{"formula": "Rb2Na2AuBr2Cl", "sg": "P2/m", "xc": "DFT-HSE06", "calculated band gap [eV]": 2.94}
{"formula": "strontium nickel antimonide Sr4Ni3Sb", "sg": "Pmm2", "xc": "HISS+SOC", "calculated band gap [eV]": 0.00}
{"formula": "CS2", "sg": "Pnma", "case": "under 0.5 GPa", "xc": "HSE06+D3", "calculated band gap [eV]": 3.94}
{"formula": "pyrochlore Y2V2O7", "xc": "optPBE-vdW", "calculated band gap [eV]": 0.00}